{"formula": "monoclinic ZrHfS₂Se₂", "sg": "P2/m", "case": "neutral hafnium-site vacancy (next to 2 S and 4 Se), supercell size: 24 atoms", "xc": "SCAN0", "calculated largest gap near E_F [eV]": 2.158, "calculated gap between the highest occupied and lowest unoccupied levels [eV]": 2.158}
{"formula": "monoclinic V₃Ti₂C₄", "sg": "C2/m", "case": "vanadium-site chromium (5-fold site), 1 of 9 replaced", "xc": "r2SCAN", "D(E) averaged from about 0.4 eV below to about 0.4 eV above E_F [states/eV per atom]": 0.427}
{"formula": "MgZrCo", "sg": "Cmcm", "xc": "MACE-MPA-0 (machine-learned potential)", "remark": "doubtful: it relaxed to a cell whose proportions differ from the given one's by over 8%", "K_0 [GPa]": 66}
{"formula": "SrPdZnGa2", "sg": "I-4m2", "xc": "PBEsol", "minimum optical phonon frequency ω_min at the Γ point (imaginary modes negative) [cm-1]": 40.28}